DFT results

Task: estimate the DFT (r2SCAN) result for calcium selenate (space group Cmce) (for T = 600 K).
Answer: a-axis κph within one 100 nm crystallite 1.9 W/mK, b-axis κph within one 100 nm crystallite 1.5 W/mK and c-axis lattice thermal conductivity of a single 100 nm grain 2.0 W/mK

Task: estimate the DFT (r2SCAN) result for Ca₅N₂S₂ (space group C2/m) (for T = 600 K).
Answer: a-axis κph within one 100 nm crystallite 1.8 W/mK, b-axis κph within one 100 nm crystallite 2.0 W/mK and c-axis lattice thermal conductivity of a single 100 nm grain 1.7 W/mK

Task: estimate the r2SCAN+rVV10 result for GaSiTe (space group R-3m) (at 300 K).
Answer: a-axis κph within one 100 nm crystallite 15 W/mK, b-axis κph within one 100 nm crystallite 15 W/mK and c-axis lattice thermal conductivity of a single 100 nm grain 0.95 W/mK

Q: What does r2SCAN+U give for Bi2FeInO6 (space group R3) (at 300 K)?
A: The a-axis κph within one 100 nm crystallite is 2.2 W/mK, the b-axis κph within one 100 nm crystallite is 2.2 W/mK and the c-axis lattice thermal conductivity of a single 100 nm grain is 2.0 W/mK.